First-principles data

Neutral V_O in monoclinic O6RuSr2Ta in C2/m (O-rich) was studied in r²SCAN, where its formation enthalpy equals 4.97 eV.
Within r²SCAN, orthorhombic CuGaY in Pnma is found to have a net magnetization of 0.00 μB per atom.
Within r²SCAN+rVV10, cubic barium difluoride is found to have a computed band-gap energy of 7.30 eV. Experimentally, BaF2 (Fm-3m) has a band gap of 10.59 eV (fluorite, low temperature).
The (1 1 0) surface of orthorhombic Al4Ga2O10 in Pnnm was studied in r²SCAN, where its surface energy equals 1.14 J/m².
Within r²SCAN+rVV10, orthorhombic Ho2InNi2 in Cmmm is found to have an elongation of the Wulff shape of 1.06, a particle flatness (Wulff model) of 1.01, a percentage of total facet area from the dominant form in the equilibrium morphology of 37.9 %, a Wulff-averaged surface energy of 1.54 J/m², a formation energy ΔEf for a 5 nm crystallite of -0.346 eV atom⁻¹ and a particle sphericity from the Wulff construction of 0.95.
Within r²SCAN, the (0 1 1) surface of triclinic Ba24FeO36Zr5 in P1 is found to have a surface energy of 0.66 J/m².
Ge4SeS3 in P-1 was studied in r²SCAN+D4, where its modulus of rigidity equals 21 GPa and its Young's modulus of elasticity equals 51 GPa.
beta-NbPt3 was studied in r²SCAN, where its net magnetization equals 0.00 μB per atom.